Computed values

orthorhombic PdRbKH2 in Cmcm, no. 63 by DFT (r2SCAN) => electron effective mass 0.36 mₑ
monoclinic Sn2Pb3CdSe4Te2 in C2, no. 5 by hybrid DFT (HSE06) (remark: doubtful) => electron effective mass 0.20 mₑ
rhombohedral Sn4TeSeS6 in R3m, no. 160 by optPBE-vdW (remark: doubtful: the gap is so narrow that the bands may be inverted) => electron effective mass 0.41 mₑ
tetragonal SnGaNaS4 in I-4, no. 82 by DFT-PBEsol => electron effective mass 0.36 mₑ
rhombohedral Zn3Cd2S4Se in R3m, no. 160 by DFT (r2SCAN) => electron effective mass 0.17 mₑ
orthorhombic scandium vanadate (ScVO4) in Cmcm, no. 63 by r2SCAN+rVV10 => electron effective mass 1.14 mₑ
CaCd3F4Cl4 in Pm by DFT (LDA) => electron effective mass 0.41 mₑ
rhombohedral AlBi3S6 in R3m, no. 160 by rVV10 => electron effective mass 0.21 mₑ